Fe6CoSi (space group P4/mmm), neutral Si-site vacancy, simulation box of 32 atoms
functional: r2SCAN
N(E) within ~0.4 eV of E_F: 0.493 states/eV per atom
spin polarisation near the Fermi level: -29.98 %
total spin magnetic moment of the cell: 69.3 μ_B
maximum local spin moment: 2.929 μ_B

CaW2B6 (space group Immm), B-site Cl (8-fold site), substitution level 1/18
functional: PBEsol
N(E) within ~0.4 eV of E_F: 0.261 states/eV per atom

PtTe2 (space group P-3m1), Lu substituting for Pt, 1 in 9
functional: PBEsol
N(E) within ~0.4 eV of E_F: 0.405 states/eV per atom

tetragonal CaSi2, Ca-site Sr, substitution level 1/18
functional: PBEsol
N(E) within ~0.4 eV of E_F: 0.284 states/eV per atom

Ta2Mo9 (space group P-1), Ta-site Hf, substitution level 1/6
functional: PBEsol
N(E) within ~0.4 eV of E_F: 0.511 states/eV per atom

VCr6 (space group C2/m)
functional: PBEsol
N(E) within ~0.4 eV of E_F: 0.635 states/eV per atom

Ti3Cu4Si2 (space group P-62m)
functional: vdW-DF2
N(E) within ~0.4 eV of E_F: 0.555 states/eV per atom

Mn2Fe5Co (space group P3m1)
functional: r2SCAN
N(E) within ~0.4 eV of E_F: 1.236 states/eV per atom